Computed values

| crystal | system | method | remark | transition level above valence band of In0.5Ga0.5As (0/-1) [eV] |
|---|---|---|---|---|
| As dangling bond backed by one each of Al, Ga and In, with an Br atom added, near the interface of Al2O3 on As-terminated In0.5Ga0.5As(001) | 0.8 Å into the In0.5Ga0.5As from interface 2, the lower As-terminated (001) face of In0.5Ga0.5As against Al2O3 | HISS | one site in one model; one charge is only metastable; a lower structure may be missing; the passivant also bonds to other atoms; the passivant doesn't stay bonded at the defect; the defect moves or rebonds away from this site; a nearby site is lower; a lower state of another sort isn't counted; the same calculation in HSE06 missed its lab check | -0.56 |